DFT results

1. AlTi4N3 (P63/mmc), (20-21) surface: r2SCAN surface energy 2.36 J/m²
2. monoclinic Ag2HgGeTeS3 (001) (Cm, monoclinic): r²SCAN+rVV10 surface energy 0.41 J/m²
3. orthorhombic Ca4Ti3O10 (100) (Pbca, orthorhombic): r²SCAN+rVV10 surface energy 1.25 J/m²
4. cubic perovskite barium bismuthate (310): r2SCAN (remark: perhaps lowered by a distortion) surface energy 0.55 J/m²